Simulation summary

1. threefold As with two Ga and one As neighbour, carrying a dangling bond, near the interface of Al2O3 on As-terminated GaAs(001), 1.6 Å into the GaAs from interface 2, the lower As-terminated (001) face of GaAs against Al2O3, total charge 0, reaction: As-H + H2O → As-OH + H2: RPBE (remark: one path at one site in one model; an end point may not be fully relaxed; the path dips below its start; not checked against measurements) initial-state energy relative to the isolated neutral passivated site and gas-phase H2O 0.36 eV
2. Si dangling bond with two Si and one O back bonds near the Si(001)/HfO2 interface, 0.6 Å into the Si from interface 2, the lower (001) face of Si against HfO2, total charge 0, reaction: Si-H + H2O → Si-OH + H2: DFT-HSE06 (remark: one path at one site in one model; not checked against measurements) initial-state energy relative to the isolated neutral passivated site and gas-phase H2O -0.03 eV, E_final − [E(isolated neutral passivated site) + E(H2O, gas)] -0.81 eV
3. SiO2 on (001) silicon, Si dangling bond (backed by three Si, a centre of the Pb family) near the interface, 0.9 Å into the Si from interface 1, total charge 0, reaction: Si-Cl + H2O → Si-OH + HCl: r2SCAN+rVV10 (remark: one path at one site in one model; not checked against measurements) initial-state energy relative to the isolated neutral passivated site and gas-phase H2O -0.39 eV, transition-state energy relative to the isolated neutral passivated site and gas-phase H2O 1.15 eV
4. an In dangling bond (backed by two P and one O) near the interface of Al2O3 on In-terminated InP(001), 0.4 Å into the InP from interface 2, the lower cation-terminated (001) face of InP against Al2O3, total charge 0, reaction: In-H + H2O → In-OH + H2: DFT-HSE06 (remark: one path at one site in one model; an end point may not be fully relaxed; not checked against measurements) initial-state energy relative to the isolated neutral passivated site and gas-phase H2O -0.29 eV, transition-state energy relative to the isolated neutral passivated site and gas-phase H2O 0.58 eV, E_final − [E(isolated neutral passivated site) + E(H2O, gas)] -0.60 eV
5. Si dangling bond (two O neighbors and one Si neighbor) near the interface between SiO2 and Si0.75Ge0.25(110) pseudomorphically strained to Si, 1.4 Å into the amorphous SiO2 from interface 1, total charge 0, reaction: Si-Cl + H2O → Si-OH + HCl: RPBE (remark: one path at one site in one model; not checked against measurements) initial-state energy relative to the isolated neutral passivated site and gas-phase H2O 0.49 eV, E_final − [E(isolated neutral passivated site) + E(H2O, gas)] 0.40 eV